First-principles data

crystal; system; theory; remark; isotropic ²⁹Si hyperfine coupling a [MHz]; axial ²⁹Si hyperfine coupling b (A∥ = a + 2b) [MHz]
silicon (Si); Hf interstitial, charge 0, spin 1, about C3v symmetry, nucleus: Si with 4 Si at 2.33 to 2.35 Å, 4.54 Å from the atom with the most spin, mean of 6 alike; hybrid DFT (HSE06); "the ground state is unsure; sensitive to the k-mesh; the isotropic part lacks core polarization"; -10.4; -0.14
4H-silicon carbide; Cl atom occupying a C lattice site, 4H polytype, charge +2, spin 1/2, on the hexagonal site of C, about Cs symmetry, nucleus: Si with 4 C at 1.88 to 1.90 Å and 1 Si at 2.62 Å, 2.62 Å from the atom with the most spin, mean of 2 alike; PBEsol on HSE06 geometries; the isotropic part lacks core polarization; -27.3; -1.06